| Formula | System | Method | Remark | Effective correlation energy U for defect charge q = -2 [eV] | Effective correlation energy U for defect charge q = -3 [eV] |
|---|---|---|---|---|---|
| near-interface V_Si at SiO₂/4H-SiC(112̄0) | 4H-SiC side of interface 1, depth 3.8 Å, site with 4 C neighbors | hybrid DFT (HSE06) | one site in one model; this method missed its lab check | 0.48 | 0.53 |